Computed values

Within r²SCAN+rVV10, Ru(0001) under a methylated silica monolayer that faces it with 2 metal-bound oxygens and 2 hydroxyl groups per Si8O12 cell (representing a low-k dielectric) (remark: an idealized interface) is found to have a shortest Ru-H distance of 2.55 Å, a shortest Ru-O distance of 2.15 Å, a shortest Ru-Si distance of 3.25 Å, a work function including the monolayer's own dipole of 3.19 eV and a Bader charge of the monolayer per cell of -1.34 e.
gaseous RuH2(PF3)2⁺ (doublet, rearranged, cation of: dihydridobis(trifluorophosphine)ruthenium) was studied in ωB97X-D3(BJ), where its shortest Ru-H distance equals 1.604 Å and its shortest Ru-P distance equals 2.310 Å.